Crystal, Space group, Case, Functional, Result
MnHfTe, P4/nmm, -, r2SCAN meta-GGA, crystallographic density Dx 8.70 g/cm^3; energy relative to competing phases 140 meV/atom; cohesion energy 4.41 eV/atom; density of states at the Fermi level 0.44 per eV per atom
AgCs2SeCl, "Cmc21, orthorhombic", -, optB86b-vdW, net spin moment 0.00 μB per atom
BaSrCuGaO3Se, P4/nmm, -, r2SCAN+rVV10, mean atomic volume 15.8 Å^3/atom
Mg3ZnSe4 (magnesium zinc selenide), "P-43m, cubic", -, HSEsol, calculated energy band gap 3.14 eV
Ca6VMo5O24 (calcium vanadium molybdenum oxide), "P-1, triclinic", -, r2SCAN+U, mean atomic volume 12.9 Å^3/atom
CsTa3WSi8N16, P-6m2, -, r2SCAN meta-GGA, calculated energy band gap 0.14 eV
V2Ni2CuLiO8, "C2/m, monoclinic", -, r2SCAN+rVV10, shear modulus μ 59 GPa; Young modulus 154 GPa
ZnInGaON2, Cc, (100) surface, r2SCAN meta-GGA, surface energy σ 1.27 J/m^2